Simulation summary

Formula	Symmetry	Case	Theory	Remark	Result
a-InGaZnO (In:Ga:Zn = 2:1:3)	-	O atom (neighbours Ga at 1.84 Å (which has 4 O), In at 2.13 Å (5 O), In at 2.15 Å (5 O); 2.36 Å from the defect) at an O vacancy (charge 0; the missing O was bonded to 1 In, 1 Ga and 2 Zn; nearest metals Zn at 1.6 Å, Zn at 1.6 Å, In at 2.0 Å, Ga at 2.3 Å and Zn at 3.3 Å)	LAK on r²SCAN geometries	such values missed their lab check; a learned potential made the glass; the sign means little, as η is near 1	quadrupole coupling C_Q of ¹⁷O -2.19 MHz; field-gradient asymmetry η 0.99
hexagonal lanthanum sesquioxide	-	(Y_La + V_O) complex, net charge -1, electron spin 1/2, host O site with 6 bonds to La averaging 2.73 Å, symmetry close to C1	DD-PBE0 on HSE06 geometries	this charge is never the stable one; the defect's images may have set the spin's place	net spin on all the La atoms 0.44 electrons; net spin on all the O atoms 0.48 electrons; net spin on all the Y atoms 0.08 electrons
interstitial O near the interface of Hf0.5Zr0.5O2/SiO2 on Si(001)	-	0.6 Å into the Si from interface 1, the upper (001) face of Si against SiO2, bonded to 2 Si at charge 0	HISS	one site in one model; shallow levels aren't counted; the defect moves or rebonds away from this site	stable charge across the gap of Si 0.00 e
clean ZrN(100) surface with an adsorbed Sb_4 cluster	-	most stable cluster geometry obtained, surface reaction not included	r²SCAN+rVV10	this method missed its lab check	binding energy per atom against isolated adatoms (positive if bound) -0.08 eV; binding energy per atom against free atoms (positive if bound) 3.40 eV; energy to split into adsorbed clusters of 2 and 2 atoms 0.61 eV
the reaction SiH2SiH2* → 2 SiH2* on Si-terminated Mo3Si(110) precovered with 17.7 F per nm²	-	1.35 nm² cell	optB88-vdW//rev-vdW-DF2	not checked against measurements; the surface itself rearranges; only a state on top of the layer, and a chemisorbed one may have been missed; the layer rearranges into a higher form than its reference, and a lower one may exist; an adsorbed state may be short-lived	reaction energy (each species adsorbed separately) 0.94 eV
gaseous SrS	-	name: strontium monosulfide	G0W0@ωB97X-D3(BJ)//ωB97X-D3(BJ)	not checked against measurements	binding energy of occupied level 2 (counted from the highest, with levels of like energy grouped) 6.4 eV; binding energy of occupied level 3 (counted from the highest, with levels of like energy grouped) 16.2 eV
amorphous In-Ga-Zn oxide (In:Ga:Zn = 1:1:4)	-	O atom (of a hydroxyl; neighbours Zn at 1.97 Å (which has 4 O), Zn at 2.08 Å (5 O), Zn at 2.21 Å (5 O); H at 0.976 Å; 0.98 Å from the defect) at interstitial H (charge +1; as a hydroxyl; nearest metals Zn at 2.4 Å, Zn at 2.5 Å, Zn at 2.5 Å, Zn at 2.7 Å and In at 3.2 Å), 1 eV broadening, energy scale calibrated to ZnO's measured peak	r²SCAN with a full core hole	such values missed their lab check; a learned potential made the glass	onset of the O K-edge absorption (where the cross-section reaches 0.25 Mb) 533.57 eV; centroid of the O K-edge absorption (over 528 to 548 eV) 539.11 eV; peak energy of the O K-edge absorption (1st of 2 peaks) 536.5 eV; peak energy of the O K-edge absorption (2nd of 2 peaks) 540.2 eV
NaCl-type AlN with 4.17% In and 4.17% Gd substitution on the cation sublattice	-	stress-free, Al44In2Gd2N48 SQS supercell, one configuration	r²SCAN+rVV10	not checked against measurements	lattice constant a 4.124 Å
cubic platinum dialuminide	Fm-3m	Si_Pt	optB86b-vdW on r²SCAN geometries	not checked against measurements	solution energy (against bulk Si and bulk Pt) 1.98 eV
precursor complex for gas-phase protolysis, VOCl3 + (CH3)3CNH2 → VO((CH3)3CNH)Cl2 + HCl	-	total electron spin 0	ωB97X-D3(BJ)	-	H-Cl distance (bond that the reaction forms) 2.44 Å; H-Cl Mayer bond order (bond that the reaction forms) 0.04
gas-phase protolysis Ni(CH2CHCH2)Cp + CH3CH2OH → Ni(CH3CH2O)Cp + CH3CHCH2	-	-	transition-state theory with Eckart tunneling on PBE0-D3(BJ)//ωB97X-D3(BJ)	the same calculation in ωB97M-V missed its lab check on rates; needs a change of spin, so may be far slower; another path, which needs no crossing of spins, may set the rate	log10 of the rate constant in cm³ molecule⁻¹ s⁻¹ (100 °C, triplet path, high-pressure limit) -20.1; log10 of the rate constant in cm³ molecule⁻¹ s⁻¹ (200 °C, triplet path, high-pressure limit) -18.9; log10 of the rate constant in cm³ molecule⁻¹ s⁻¹ (300 °C, triplet path, high-pressure limit) -18.1; log10 of the rate constant in cm³ molecule⁻¹ s⁻¹ (400 °C, triplet path, high-pressure limit) -17.5
amorphous In-Zn oxide (In:Zn = 2:1)	-	In atom (bonded to 5 O; to 6 O without the defect; 2.54 Å from the defect) at interstitial H (charge -1; as H on metal; nearest metals In at 1.9 Å, In at 1.9 Å, In at 2.5 Å, In at 3.1 Å and In at 3.4 Å)	LAK on r²SCAN geometries	such values missed their lab check, which had only other elements; a learned potential made the glass; the structure isn't a minimum in HSE06; usually not the lowest form at this charge; includes a lasting rearrangement of the glass	quadrupole coupling C_Q of ¹¹⁵In -260 MHz
aqueous H2O2/HCl oxidation of the edge Si(OH)2-Si bond on an H-terminated Si10 cage representing Si(100)	-	nonconcerted oxidation, 3 additional explicit H₂O, 1 M preformed etchant complex	ωB97M-V/C-PCM//B3LYP-D4	this method missed its lab check	Gibbs energy of the reactant complex relative to the separated reactants (25 °C) 10.7 kJ/mol; Gibbs energy of the first transition state relative to the separated reactants (Si-O forms and H transfer, 25 °C) 53.4 kJ/mol; Gibbs energy of the first intermediate relative to the separated reactants (adduct, 25 °C) 42.3 kJ/mol; Gibbs energy of the second intermediate relative to the separated reactants (adduct, 25 °C) 51.1 kJ/mol; Gibbs energy of the third transition state relative to the separated reactants (Si-O forms, Si-Si breaks, O-O breaks and H transfer, 25 °C) 95.7 kJ/mol; Gibbs energy of the product complex relative to the separated reactants (25 °C) -517.3 kJ/mol
an O vacancy with added F near the interface of orthorhombic Hf0.5Zr0.5O2(100) on amorphous SiO2	-	3.0 Å into the orthorhombic Hf0.5Zr0.5O2 from interface 1	HSE	one site in one model; a nearby site is lower; a lower state of another sort isn't counted; not checked against measurements	binding energy (positive if bound) relative to interstitial F 3.5 Å into the orthorhombic Hf0.5Zr0.5O2 (Fermi level at the VBM of orthorhombic Hf0.5Zr0.5O2) 3.23 eV; binding energy (positive if bound) relative to interstitial F 3.5 Å into the orthorhombic Hf0.5Zr0.5O2 (Fermi level at mid-gap of orthorhombic Hf0.5Zr0.5O2) 3.23 eV
4H-carborundum	-	(Cl_C + P_C) complex, 4H polytype, charge 0, Cs symmetry, local vibrational mode: the 2nd highest of 3, in a phonon gap	r²SCAN	its lab check passed, but had no case like this	harmonic wavenumber 664 cm-1
wurtzite CdS	P63mc	vanadium (V, which isn't a vacancy) on Cd's site	HSE	less sure for a partly filled d or f shell; this method missed its lab check	transition level above valence band (+1/0) 1.79 eV; transition level below conduction band (+1/0) 0.44 eV
bare, unpassivated (110) GaAs	-	W atom (bonded to 6 F, and to As of the surface) of intact adsorbed WF6, at a coverage of 0.74/nm²	HSE06 ΔSCF on r²SCAN+rVV10 geometries	its lab check passed, but had no case like this; its calibration, in a metal, may not carry over; less sure, as electrons probably drifted into a level that the hole pulls down; less sure for a transition metal in a compound	core-level W 4f7/2 binding energy (from the vacuum level of the adsorbate-free surface, calibrated to one measured line) 41.50 eV
Ga2O3 (amorphous)	-	O atom (neighbours Ga at 1.84 Å (which has 4 O), Ga at 1.92 Å (5 O), Ga at 1.98 Å (3 O); 3.33 Å from the defect) at an O vacancy holding one H (charge 0; as H on metal; the missing O was bonded to 3 Ga; nearest metals Ga at 1.7 Å, Ga at 2.5 Å, Ga at 2.7 Å, Ga at 3.2 Å and Ga at 3.7 Å)	r²SCAN	not checked against measurements; a learned potential made the glass; this form is never the stable one in HSE06	isotropic ¹⁷O hyperfine coupling -92.0 MHz; principal ¹⁷O hyperfine value (smallest in size) -81.0 MHz; principal ¹⁷O hyperfine value (middle in size) -82.0 MHz; principal ¹⁷O hyperfine value (largest in size) -113 MHz
monoclinic zirconium(IV) oxide	P21/c	(Ge_Zr + Sr_Zr) complex, charge -1, spin 1/2, about C1 symmetry, nucleus: O with 1 Ge at 1.85 Å, 1 O at 2.12 Å, 1 Zr at 2.17 Å and 1 Sr at 2.54 Å, 2.12 Å from the atom with the most spin	HSE	this charge is never the stable one	principal ¹⁷O hyperfine value (smallest in size) 10.6 MHz; principal ¹⁷O hyperfine value (middle in size) 11.9 MHz; principal ¹⁷O hyperfine value (largest in size) -222 MHz; core-polarization part of the isotropic ¹⁷O hyperfine coupling 67.1 MHz
a-InGaZnO (In:Ga:Zn = 2:3:1)	-	O atom (bonded to 2 In and 1 Ga; to 3 In without the defect; 3.53 Å from the defect) at interstitial H (charge -1; as a hydroxyl; nearest metals Zn at 2.2 Å, In at 2.4 Å, In at 2.6 Å, In at 2.8 Å and Ga at 3.3 Å)	LAK on r²SCAN geometries	such values missed their lab check; a learned potential made the glass; metals trap two of the electrons, and in HSE06 such forms are almost never as stable as charge +1	quadrupole coupling C_Q of ¹⁷O 4.25 MHz
amorphous In-Ga oxide (In:Ga = 2:1)	-	In atom (bonded to 6 O at 2.06 to 2.53 Å), defect-free, quenched sample 3	HSE06 on r²SCAN geometries	such values missed their lab check, which had only other elements; a learned potential made the glass; the sign means little, as η is near 1	quadrupole coupling C_Q of ¹¹⁵In -188 MHz
Sn-O bond scission of SnF3-OSi(OH)3 by water in aqueous solution, as a cluster model of Sn silicate	-	hydrolyzed in pure water, 3 more waters included explicitly	LC-ωPBE-D3(BJ)/SMD//B3LYP-D4	this method missed its lab check; includes the metal's uptake of water; the metal may hold too few waters; forms with a further bridge, which can be much lower, were left out	Gibbs energy of the reactant complex relative to the separated reactants (25 °C) -127.6 kJ/mol; Gibbs energy of the transition state relative to the separated reactants (Sn-O breaks, 25 °C) -56.1 kJ/mol; Gibbs energy of the product complex relative to the separated reactants (25 °C) -106.0 kJ/mol
clean Pd(111)	-	ordered monolayer of the thiol C6H6S (R-SH → RS* + ½ H2, R = phenyl), molecular coverage 3.81 nm⁻², 2 per periodic cell	optB88-vdW on rev-vdW-DF2 geometries	not checked against measurements; r2SCAN+rVV10's magnetism here may be an artefact; noisy by about 0.05 eV	work function of the uncoated surface 5.57 eV
monoclinic HfO2	P21/c	Si on Hf's site next to Sr on Hf's site, in its lowest form at each charge	HSE	not checked against measurements	change in formation energy at a hydrostatic volume change of -1.5% (charge -2, Fermi level at the valence band top) 267 meV; change in formation energy at a hydrostatic volume change of +1.5% (charge -2, Fermi level at the valence band top) -247 meV; change in formation energy at -2% biaxial strain in the (001) plane (charge -2, Fermi level at the valence band top) 424 meV; change in formation energy at +2% biaxial strain in the (001) plane (charge -2, Fermi level at the valence band top) -482 meV; change in formation energy at -1% strain under uniaxial stress along [100] (charge -2, Fermi level at the valence band top) 208 meV; change in formation energy at +1% strain under uniaxial stress along [100] (charge -2, Fermi level at the valence band top) -218 meV
gas-phase silylation Ir(acac)3 + SiH4 → Ir(SiH3)(acac)2 + Hacac	-	Hacac: acetylacetone (enol), acac: acetylacetonate	ωB97X-D3(BJ)	-	activation entropy at 298 K and 1 bar (from separated reactants, singlet path) -132.3 J/(mol K); zero-point contribution to the activation enthalpy (from separated reactants, singlet path) -1.5 kJ/mol
zinc blende AlN with Sr on 8.33% of the cation sites and Si on 8.33% of the cation sites	-	stress-free, one quasi-random Al40Sr4Si4N48 cell	HSE06 on r²SCAN+rVV10 geometries	not checked against measurements	energy relative to the wurtzite phase 30.6 meV per formula unit
a-InGaZnO (In:Ga:Zn = 1:4:1)	-	O atom (bonded to 3 Ga and 1 Zn at 1.84 to 2.23 Å), quenched, defect-free, sample ID 8	HSE06 on r²SCAN geometries	such values missed their lab check; a learned potential made the glass	quadrupole coupling C_Q of ¹⁷O 3.43 MHz
ligand exchange reaction [Ir(H2O)6]³⁺ + C2H2N3⁻ → [Ir(C2H3N3)(OH)(H2O)4]²⁺ + H2O in water	-	ligand, in any protonation state: 1,2,4-triazole	ωB97M-V/SMD//B3LYP-D4 with 12 explicit outer waters	this method missed its lab check; the method's mean absolute error on like measurements is 2.5 log units	log10 of the binding constant at 25 °C 17.9; standard Gibbs energy of reaction at 25 °C -101.9 kJ/mol
reaction Pt(MeCp)(CH3)3* → Pt(cyclo[C(CH2)CHCHCHCH])(CH3)3* + H* on Pt(111)	-	-	harmonic transition-state theory on r²SCAN+rVV10//rev-vdW-DF2	the same calculation in rev-vdW-DF2 missed its lab check on barriers	log10 of the forward rate constant in s⁻¹ (200 °C) 5.5; log10 of the forward rate constant in s⁻¹ (300 °C) 6.9; log10 of the forward rate constant in s⁻¹ (400 °C) 7.9; log10 of the reaction probability per collision from the gas (300 °C) 0.0
MgZnO2 (Pmc21) with 6.25% of the O sites occupied by H (2.6×10²¹ cm⁻³)	-	ordered alloy, periodic array of neutral dopants, site beside 2 Mg and 2 Zn, at the undoped r2SCAN lattice, site symmetry m, no spin-orbit coupling	TASK on r²SCAN geometries	the same calculation in HSE06 missed its lab check; another form is close in energy, and other methods may prefer it	calculated change in the band gap (undoped host with as many electrons in jellium) -0.184 eV; rise of the absorption edge (undoped host with as many electrons in jellium) 1.350 eV; optical effective mass (undoped host with as many electrons in jellium) 0.593 m_e; unscreened plasma energy (undoped host with as many electrons in jellium) 2.48 eV
Fe-doped wurtzite GaN with Fe on 4.17% of cation sites	-	stress-free, single Ga46Fe2N48 special quasirandom structure, collective polarization reversal through the hexagonal-BN-like intermediate	r²SCAN	not checked against measurements	switching barrier 476.1 meV per formula unit; energy of the reversed state relative to the start, with the dopants left in place 0.0 meV per formula unit
Mg and Ti co-doped wurtzite AlN (16.7% and 16.7% of cation sites, respectively)	-	(0001) thin film, +1% epitaxial strain, one Al32Mg8Ti8N48 SQS supercell, lowest unconstrained path found for ferroelectric switching of 48 f.u.	HSE06 on r²SCAN+rVV10 geometries	not checked against measurements	switching barrier 61.5 meV per formula unit